Simulation summary

| Formula | Space group | Case | Theory | Remark | Result | expt. |
|---|---|---|---|---|---|---|
| NaLi2KI4 | I-42m | - | DFT-PBEsol | - | G$_{Hill}$ 1.07 GPa; VRH Young's modulus 3.11 GPa; C$_{11}$ 13.80 GPa; C$_{12}$ 10.92 GPa; C$_{13}$ 11.75 GPa | - |
| ordered Mg$_{0.6}$Zn$_{0.4}$Se$_{0.4}$Te$_{0.6}$ | #160 | (10$\bar{1}$0) plane strained biaxially by +1% | BLYP | - | strain energy 1.323 meV per atom; ⟨σ$_∥$⟩ (tension positive) 0.649 GPa | - |
| CdPb$_3$Se$_4$ | #166 | - | DFT-PBEsol | without LO-TO splitting | maximum zone-center phonon frequency (no LO-TO splitting) 153 1/cm | - |
| ordered Sr$_{0.5}$Ca$_{0.5}$O | #129 | 2/2 SL | PET-MAD-S 1.6 (machine-learned potential) | - | atomic volume 15.6 Å³ per atom | - |
| CuGa2AsS2 | I-4m2, no. 119 | +1% uniaxial strain along [100] | PBEsol+D3(BJ) | - | strain energy 0.605 meV per atom; σ$_{uniaxial}$ (tensile > 0) 1.027 GPa | - |
| SC16 gallium monoarsenide | #205 | (111) plane strained biaxially by +2.25%, remaining dimensions unchanged | DFT-r2SCAN | - | strain energy 10.62 meV per atom; ⟨σ$_∥$⟩ (tension positive) 3.410 GPa | - |
| D019 WCo3 | P63/mmc | +1.5% biaxial strain in the (10-10) plane | PBEsol+DMFT | - | calculated bandgap 0.00 eV | - |
| AuCuPd$_4$Sn$_4$ | #12 | - | DFT-r2SCAN | - | average DOS within approximately ±0.4 eV of the Fermi level 0.289 states/eV per atom; maximum zone-centre vibrational frequency of the computational cell 182.9 1/cm; ΔE$_{mix}$ vs. P$\bar{3}$m1 Pd$_2$AuSn$_2$ and P$\bar{3}$m1 Pd$_2$CuSn$_2$ 3.572 meV per atom | - |
| C$_2$GaSnV$_4$ | #187 | - | AM05 | - | average DOS within approximately ±0.2 eV of the Fermi level 0.621 states/eV per atom | - |
| yttrium hafnate | #12 | - | DFT-PBEsol | - | Debye characteristic temperature from elastic data 297.1 K | - |
| B27 titanium monosilicide | - | - | DFT-HSE06 | - | atomic volume 14.6 Å³ per atom | - |
| KO$_2$Sb | #15 | - | WC | doubtful: it includes the strain energy of another functional's geometry | ΔH$_f$ -1.55 eV atom⁻¹ | - |
| ordered Sc$_{0.5}$In$_{0.5}$N | #166 | (0001) plane strained biaxially by -1.5% | vdW-DF-cx | - | calculated direct gap E$_g$,dir 1.380 eV | - |
| ordered IrBiSe$_{0.75}$S$_{0.25}$ | #146 | - | DFT-HSE06 | - | ΔH$_f$ -0.40 eV atom⁻¹ | - |
| ordered Ba$_{0.25}$Sr$_{0.75}$ClI | #107 | - | SG4 | doubtful: it includes the strain energy of another functional's geometry | ΔH$_f$ -2.07 eV atom⁻¹ | - |
| BaRuPb2O6 | R-3 | on the lattice of CaRuPb2O6 | BLYP | - | average DOS within approximately ±0.2 eV of the Fermi level 0.356 states/eV per atom; spin polarization around the Fermi energy 11.66 %; largest single-site spin moment (m$_{max}$) 1.046 Bohr magnetons | - |
| ordered Ta$_{0.5}$Nb$_{0.5}$OBr$_2$I | #8 | - | r2SCAN+D3(BJ) | - | cell parameter a 14.04 Å; cell length b 3.834 Å; c-axis lattice parameter 12.09 Å; mass density 5.210 g/cm3; mean nearest-neighbour (NN) spacing 2.328 Å; angle β between the conventional lattice vectors a and c 120.5 degrees | - |
| FMgO$_2$Sb | #11 | +1% axial strain in the [001] direction | BEEF-vdW | - | strain energy 0.287 meV per atom; σ$_{uniaxial}$ (tensile > 0) 0.698 GPa | - |
| 3R-tungsten(IV) sulfide | #160 | [1$\bar{1}$00]–[11$\bar{2}$0] shear strain: +4.5% | HSE06+D3(BJ) | - | calculated bandgap 1.56 eV | unstrained WS2 (3R, R3m): optical gap = 2.07 eV |
| Cu$_7$Si | #225 | -1% axial strain in the [110] direction | GFN1-xTB (tight binding) | - | lowest zone-center optical phonon frequency (negative if imaginary) 38.33 1/cm | - |
| GaVO4 | I41/amd | at 6 GPa | rev-vdW-DF2 | - | atomic volume 10.7 Å³ per atom | - |
| Ag$_3$GeZr$_2$ | #25 | - | DFT-PBEsol | - | ΔH$_f$ -0.25 eV atom⁻¹ | - |
| MoTe$_6$V$_2$ | #12 | - | DFT-HSE06 | - | calculated bandgap 0.00 eV | - |
| NbNiSn | #216 | - | r2SCAN+rVV10 | - | ΔH$_f$ -0.21 eV atom⁻¹ | - |
| Ga$_2$Se$_2$Te | #109 | (110) plane strained biaxially by -1.5% | TPSS | - | strain energy 1.796 meV per atom; ⟨σ$_∥$⟩ (tension positive) -0.569 GPa | - |
| GaAl2PAs2 | I-4m2 | +2% uniaxial strain along [001] | DFT-r2SCAN | - | lowest zone-center optical phonon frequency (negative if imaginary) 88.34 1/cm; isotropic average of the lattice thermal conductivity tensor at 300 K 35.13 W/m-K; lattice thermal conductivity perpendicular to the c axis at 300 K 38.99 W/m-K; mean phonon thermal conductivity κ$_{ph}$ at 300 K, excluding phonon-isotope scattering 35.66 W/m-K | - |
| CdSnZnZr | #47 | - | DFT-PBEsol | - | atomic volume 19.3 Å³ per atom | - |
| CsP$_3$Zn$_4$ | #123 | -1.2% axial strain in the [001] direction | HSEsol | - | calculated bandgap 0.73 eV | - |
| cubic BiNa2IO6 | Fm-3m, no. 225 | - | DFT (LDA) | doubtful | hole eff. mass (directional harmonic avg.) 0.584 m0 | - |
| FeInIrZr | #216 | - | PET-OMat-S (machine-learned potential) | - | lowest zone-center optical phonon frequency (negative if imaginary) 157.3 1/cm | - |
| In$_3$Mg | #221 | - | DFT-PBEsol | - | average DOS within approximately ±0.2 eV of the Fermi level 0.387 states/eV per atom; direction-averaged Drude plasma frequency 8.661 eV; directionally averaged resistivity–mean free path product 9.542 10⁻¹⁶ Ω m² | - |
| VZn$_2$ | #191 | - | DFT-HSE06 | not the ground state; doubtful | calculated bandgap 0.00 eV | - |